First-principles data

HSE06 predicts that KCr(CO3)(PO4) (P21) has a largest sphere-integrated Cr moment magnitude of 1.72 μB.